| formula | space group | functional | result |
|---|---|---|---|
| tetragonal AlGa4Zn3Ba2 | P-4m2 | DFT-r2SCAN | unscreened intraband plasma energy 4.92 eV; minimum principal-axis bare plasma energy ħω_p,min 3.34 eV; lowest plasmon energy 11.51 eV; fraction of incident sunlight absorbed by an opaque specimen 40 %; light transmittance τ_v of a 10 nm layer 23 %; energy width ΔE of the hyperbolic window 0.00 eV |
| tetragonal Al4IrY2Ge2 | I4/mmm | DFT-r2SCAN | unscreened intraband plasma energy 3.21 eV; minimum principal-axis bare plasma energy ħω_p,min 1.83 eV; lowest plasmon energy 16.21 eV; fraction of incident sunlight absorbed by an opaque specimen 51 %; light transmittance τ_v of a 10 nm layer 30 %; energy width ΔE of the hyperbolic window 0.14 eV |
| tetragonal Pt2VTa | P4/mmm | DFT-r2SCAN | unscreened intraband plasma energy 4.60 eV; minimum principal-axis bare plasma energy ħω_p,min 4.23 eV; lowest plasmon energy 14.26 eV; plasmonic quality factor −ε_1/ε_2 at 633 nm 0.05; fraction of incident sunlight absorbed by an opaque specimen 39 %; light transmittance τ_v of a 10 nm layer 17 % |
| tetragonal Ga6AgCa | P4/mmm | DFT-r2SCAN | unscreened intraband plasma energy 5.57 eV; minimum principal-axis bare plasma energy ħω_p,min 3.71 eV; lowest plasmon energy 13.04 eV; plasmonic quality factor −ε_1/ε_2 at 633 nm 0.28; fraction of incident sunlight absorbed by an opaque specimen 32 %; light transmittance τ_v of a 10 nm layer 20 % |